CoNiO2 [R-3m, No. 166], Cl_O, 1 in 14 / PBE / energy of substitution 2.34 eV
rocksalt TiN [Fm-3m, No. 225], Mo_Ti, 1 in 16 / PBE / energy of substitution 3.09 eV
WMoSe4 [P-6m2], Ta substituting for W, 1 in 4 / PBE+D3(BJ) (remark: doubtful) / energy of substitution -0.65 eV
AgAu7 [Fm-3m, No. 225], Pd_Au (next to 2 Ag and 10 Au), 1 in 28 / r2SCAN / energy of substitution -0.33 eV